[r2SCAN] ordered Cs0.5Rb0.5Br in P4/mmm, #123, (3+3) SL: theoretical density = 4.153 g/cm^3, average nearest-neighbor distance = 3.652 Å, length of lattice vector a = 4.223 Å, unit-cell edge length c = 25.43 Å, mean separation ⟨d⟩ between cesium and its 8 closest neighbors = 3.707 Å, mean separation ⟨d⟩ between rubidium and its 8 closest neighbors = 3.618 Å
[PBEsol+D3(BJ)] AsGa3Sb2 in P-4m2, #115: formation enthalpy = -0.12 eV atom⁻¹
[PBE] HfSeTe, 2D sheet, bilayer, 180° twist, Te on top of Se (remark: doubtful): workfunction = 4.90 eV
[r2SCAN] HfSTe, sheet, two layers, parallel, S over Te: E_vac − E_CBM = 5.25 eV
[PBE] CuGe2Ni2 in Pmma, #51 (remark: doubtful: the result may have an error that comes from the set-up or the analysis): mean separation ⟨d⟩ between nickel and its 10 closest neighbors = 2.510 Å
[PET-OMat-S (machine-learned potential)] CHfN2NbZr in Pmmn, #59, (2+2) SL: formation enthalpy = -1.31 eV atom⁻¹
[PBEsol] AlLaO6Y2 in R3, #146: calculated energy band gap = 4.04 eV
[PET-OMat-S (machine-learned potential)] IrNiY in Pma2, #28, (2+2) SL: formation enthalpy = -0.66 eV atom⁻¹
[HSE06] FMnN in Cmmm, #65: calculated energy band gap = 0.00 eV
[WC] MoN in P63/mmc, #194: density of states within about 0.4 eV of the Fermi energy = 0.392 states/eV per atom
[PBE] ordered Mg2Si0.5Ge0.5 in P4/nmm, #129, (2+2) SL: mean atomic volume = 22.3 A^3/atom
[PBE] LaO4Ta in C2/c, #15: formation enthalpy = -3.26 eV atom⁻¹